crystal & space group & system & method & result \\
\hline
δ-AuSn & - & As at the Au position, on 1 of 16 sublattice sites & GAM & near-Fermi-level density of states (DOS, window half-width ≈ 0.4 eV) 0.385 states/eV per atom \\
CaIn₃Bi₂ & C2/c & - & GGA-PBEsol & near-Fermi-level density of states (DOS, window half-width ≈ 0.4 eV) 0.450 states/eV per atom \\
Bi₃Se₄ & R3̄m & Zr at the Bi position (site 2 of 2), on 1 of 12 sublattice sites & rVV10 & near-Fermi-level density of states (DOS, window half-width ≈ 0.4 eV) 0.562 states/eV per atom \\
Cr3Si-type Ti₃Pt & - & Zn at the Pt position, on 1 of 8 sublattice sites & LDA & near-Fermi-level density of states (DOS, window half-width ≈ 0.4 eV) 1.248 states/eV per atom \\
Hf₂MoN₃ & P6̄m2 & C at the N position (site 3 of 3), on 1 of 24 sublattice sites & MVS & near-Fermi-level density of states (DOS, window half-width ≈ 0.4 eV) 0.530 states/eV per atom \\
antiperovskite Sc3InN & Pm-3m & Pd substituting for In, 25% Pd & HSE & near-Fermi-level density of states (DOS, window half-width ≈ 0.4 eV) 0.291 states/eV per atom \\
Y₄AsPSe₂ & P2/m & neutral vacancy on the P sublattice, 32 atoms per supercell & HSE & near-Fermi-level density of states (DOS, window half-width ≈ 0.4 eV) 0.328 states/eV per atom \\
TiW5Cu2 & P-4m2 & - & HSE12s & near-Fermi-level density of states (DOS, window half-width ≈ 0.4 eV) 0.793 states/eV per atom \\
Ca₂RhAl₃ & R3̄m & - & optB86b-vdW & near-Fermi-level density of states (DOS, window half-width ≈ 0.4 eV) 0.517 states/eV per atom \\
ordered Ta₀.₂₅Nb₀.₇₅Fe₂ & R3m & - & SOGGA & near-Fermi-level density of states (DOS, window half-width ≈ 0.4 eV) 1.333 states/eV per atom; spin polarisation of the electronic states near the Fermi level -8.99 %; maximum local spin moment 1.599 μ_B \\
Ca2MgPt4Ge3 & C222 & - & HISS & near-Fermi-level density of states (DOS, window half-width ≈ 0.4 eV) 0.370 states/eV per atom \\
Ba₃Ga₄Si₂ & C2/m & neutral vacancy on the Si sublattice, 27 atoms per supercell & r²SCAN & near-Fermi-level density of states (DOS, window half-width ≈ 0.4 eV) 0.499 states/eV per atom \\